First-principles data

Q: What does GGA-PBEsol give for the point defect V_In[0] (site 2 of 3) in monoclinic Sc2In3Ga3N8 in Cm (32-atom simulation cell)?
A: The net spin moment of the cell is 3 μB and the largest spin moment on one atom is 0.619 μB.

Q: What does r²SCAN give for a neutral Ga vacancy (site 1 of 2) in NaAgGa2S4 in I-4 (32-atom cell)?
A: The net spin moment of the cell is 2.992 μB and the largest spin moment on one atom is 0.318 μB.

Task: estimate the HSE06+D3(BJ) result for In substituting for Pt in VPt2Se6 in P-31m (16.7% In).
Answer: net spin moment of the cell 5.109 μB and largest spin moment on one atom 1.847 μB

Task: estimate the r2SCAN+rVV10 result for the point defect V_As[0] in rhombohedral ThCdNAs in R-3m (32-atom simulation cell) (remark: doubtful: the moment doesn't fit the electron count, so bands are partly filled on this k-mesh).
Answer: net spin moment of the cell 0.533 μB and largest spin moment on one atom 0.046 μB

Q: What does DD-r2SCANH give for the point defect Ca_Ni in hexagonal perovskite barium nickelate (site fraction 1/6)?
A: The net spin moment of the cell is 2 μB and the largest spin moment on one atom is 0.244 μB.

Q: What does HSE give for the point defect Cl_Se in tetragonal Sr2Mn2OSe2F2 in I4/mmm (site fraction 1/8) (remark: doubtful)?
A: The net spin moment of the cell is 0.000 μB and the largest spin moment on one atom is 4.459 μB.

Task: estimate the r2SCAN+rVV10 result for the point defect V_Ni[0] in trigonal NiCu2 in P-3m1 (27-atom simulation cell) (remark: doubtful).
Answer: net spin moment of the cell 3.957 μB

Q: What does v2-sregTM give for the point defect V_In[0] (next to 1 In, 2 S and 1 Se) in monoclinic In3GaSeS3 in Pm (32-atom simulation cell)?
A: The net spin moment of the cell is 1.001 μB and the largest spin moment on one atom is 0.387 μB.

Q: What does HISS give for a neutral Li interstitial in Ba6Os2N6O in R-3 (30-atom cell)?
A: The net spin moment of the cell is 1 μB and the largest spin moment on one atom is 0.666 μB.

Q: What does rev-vdW-DF2+U give for the point defect V_Se[0] in trigonal ordered CrS1.5Se0.5 in P3m1 (24-atom simulation cell) (remark: doubtful: the moment doesn't fit the electron count, so bands are partly filled on this k-mesh)?
A: The net spin moment of the cell is 18.29 μB and the largest spin moment on one atom is 3.001 μB.

Q: What does r²SCAN give for the point defect Ta_V (site 2 of 3) in monoclinic Ba2V3O9 in P2_1 (site fraction 1/6)?
A: The net spin moment of the cell is 2 μB and the largest spin moment on one atom is 0.770 μB.

Task: estimate the GGA-PBEsol result for the point defect As_Se (site 2 of 3) in triclinic ordered BaSe1.5S0.5 in P1 (site fraction 1/18).
Answer: net spin moment of the cell 1 μB and largest spin moment on one atom 0.236 μB